First-principles data

interstitially C-doped (2 -3 5)/(-1 0 -1) asymmetric GB (104°) in the MnP-type phase of NiSi, site 18 of 147, sorted from most to least stable with an ML potential, 0.79 solute atoms nm⁻² by RPBE (remark: not checked against measurements; may depend on the cell's size) -> segregation energy relative to the most stable site in bulk NiSi (negative if bound) -0.86 eV